First-principles data

monoclinic In2Na2OSe3 [C2, no. 5] (with the lattice vectors of Na2Ga2OSe3) was studied in r2SCAN+D4 (remark: without LO-TO splitting), where its highest phonon wavenumber at q = 0 (without LO–TO splitting) equals 572 cm-1.